[r²SCAN] Mn5RbSe8 in #12: shortest Mn–Se bond length = 2.52 angstrom, shortest Rb–Se bond length = 3.55 angstrom
[r²SCAN] GaFe14Cr in #65: first-neighbor distance r(Fe–Fe) = 2.45 angstrom, shortest Cr–Fe bond length = 2.49 angstrom, shortest Fe–Ga bond length = 2.49 angstrom
[r2SCAN+U] Mn5TiP6O24 in #1: shortest P–O bond length = 1.49 angstrom, shortest Mn–O bond length = 1.86 angstrom, shortest Ti–O bond length = 1.86 angstrom
[r²SCAN] BiCu5Y12 in #71: first-neighbor distance r(Cu–Cu) = 2.45 angstrom, shortest Y–Cu bond length = 2.74 angstrom, shortest Y–Bi bond length = 3.46 angstrom
[r2SCAN+U] NpInLiBr6 in #163: shortest Li–Br bond length = 2.77 angstrom, shortest Np–Br bond length = 2.78 angstrom, shortest In–Br bond length = 3.26 angstrom
[r²SCAN] TlMgLi2 in #225: shortest Li–Mg bond length = 2.90 angstrom, shortest Li–Tl bond length = 2.90 angstrom
[r²SCAN] Sn3Li4O8 in #166: shortest Li–O bond length = 1.88 angstrom, shortest Sn–O bond length = 2.07 angstrom
[r²SCAN] AlNi15Hf4 in #123: shortest Ni–Al bond length = 2.48 angstrom, first-neighbor distance r(Ni–Ni) = 2.48 angstrom, shortest Hf–Ni bond length = 2.59 angstrom